First-principles data

ZnIn2S2Se2 (P1), As substituting for Se (site 2 of 2), 1 in 10 / r2SCAN meta-GGA / substitution energy 1.80 eV
Sn$_{2}$Zn$_{3}$MgO$_{8}$ (C2/m, #12), fluorine incorporated on the oxygen sublattice (F$_{\mathrm{O}}$) (next to 1 Mg, 2 Sn and 1 Zn), site fraction 1/16 / BEEF-vdW (remark: doubtful: it includes the strain energy of another functional's geometry) / substitution energy 0.27 eV
Y$_{5}$Ge$_{2}$O$_{12}$ (C2/m, #12), sulfur incorporated on the oxygen sublattice (S$_{\mathrm{O}}$) (site 3 of 4), site fraction 1/24 / SevenNet-l3i5 (machine-learned potential) / substitution energy 1.96 eV
W$_{3}$NbSe$_{7}$Te (P3m1, #156), iodine incorporated on the selenium sublattice (I$_{\mathrm{Se}}$) (site 4 of 7), site fraction 1/21 / rVV10 / substitution energy 0.01 eV
Cr$_{3}$TlSe$_{5}$ (P$\bar{1}$, #2), nickel incorporated on the chromium sublattice (Ni$_{\mathrm{Cr}}$) (site 3 of 4), site fraction 1/12 / SCAN+rVV10 (remark: doubtful: it includes the strain energy of another functional's geometry) / substitution energy 1.59 eV
Al$_{5}$InSr$_{4}$Ba (P$\bar{6}$m2, #187), magnesium incorporated on the aluminum sublattice (Mg$_{\mathrm{Al}}$) (3-fold site), site fraction 1/20 / r2SCAN meta-GGA / substitution energy 0.53 eV
double perovskite RuNiLa$_{2}$O$_{6}$, antimony incorporated on the nickel sublattice (Sb$_{\mathrm{Ni}}$), site fraction 1/4 / HSE06 hybrid DFT (remark: doubtful: it includes the strain energy of another functional's geometry) / substitution energy 1.55 eV
Pt$_{2}$LaB (P3$_{2}$12, #153), barium incorporated on the lanthanum sublattice (Ba$_{\mathrm{La}}$), site fraction 1/9 / r2SCAN+SOC (remark: doubtful: it includes the strain energy of another functional's geometry) / substitution energy 1.50 eV
MoWS$_{3}$Se, antimony incorporated on the selenium sublattice (Sb$_{\mathrm{Se}}$) in a sheet, site fraction 1/6 / r2SCAN meta-GGA / substitution energy 2.28 eV
AuGa2Se4 (P-42m), Ge substituting for Ga, 1 in 8 / PET-OMat-S (machine-learned potential) / substitution energy 0.55 eV
LaY2Ni4Zn2 (C2/m), Sc substituting for Y, 1 in 8 / mBEEF (remark: doubtful: it includes the strain energy of another functional's geometry) / substitution energy 0.00 eV
InNaSe$_{2}$ (R$\bar{3}$m, #166), silicon incorporated on the indium sublattice (Si$_{\mathrm{In}}$), site fraction 1/7 / DFT (PBEsol) / substitution energy 1.27 eV